crystal & symmetry & case & method & remark & result \\
\hline
Ga3Al5PAs7 & R3m & - & r²SCAN & - & volumetric mass density 4.148 g/cc; mean nearest-neighbour distance 2.437 angstrom; a 3.993 angstrom; c lattice constant 78.25 angstrom; mean Ga-site bond distance (CN = 4) 2.445 angstrom \\
SrSnSe2 & P4/mmm & - & PBEsol & without LO-TO splitting & top zone-centre optical mode 172 cm-1 \\
cubic Nb$_2$MoNi & Fm-3m & - & PET-OMat-S (machine-learned potential) & - & aggregate compressional wave velocity V$_P$ 5.300 km/s; shear sound speed (polycrystalline) 2.377 km/s; θ$_D$ from elastic constants 317.5 K \\
triclinic C$_8$H$_8$ClNO$_6$ & P-1 & external pressure of 6 GPa & LDA & - & m$_e$* 2.04 m_0 \\
monoclinic NbTa$_4$PtAl$_2$ & Pm & at the lattice parameters of NbMo$_4$PtAl$_2$ & rVV10 & - & D(E) averaged from about 0.2 eV below to about 0.2 eV above E$_F$ 0.510 states/eV per atom \\
tetragonal Ir$_8$Ni & I4/mmm & (110) plane strained biaxially by +2% & SCAN & - & cell volume per atom 13.6 Å³ per atom \\
tetragonal Ti$_4$CoHg$_3$ & P4/mmm & - & PET-OMat-S (machine-learned potential) & doubtful: it relaxed to a cell whose proportions differ from the given one's by over 8%; without LO-TO splitting & top zone-centre optical mode 236 cm-1 \\
tetragonal YAuZn$_2$Ge & I4mm & - & HSE06 & - & cell volume per atom 19.0 Å³ per atom \\